Calculated properties

r2SCAN+rVV10 predicts that a surface Mo atom (bonded to 10 Mo, and to C and O of the adsorbate; 0.1 Å above the adsorbate-free surface's top heavy atom) beside intact adsorbed acetone on clean Mo(110) surface (adsorbed at a surface density of 0.89 × 10¹⁴ per cm²) has a shortest Mo–Mo bond length of 2.71 Å, a maximum Mo–Mo bond length of 3.16 Å, a substrate–adsorbate bond distance d(Mo–C) of 2.17 Å and a substrate–adsorbate bond distance d(Mo–O) of 2.24 Å.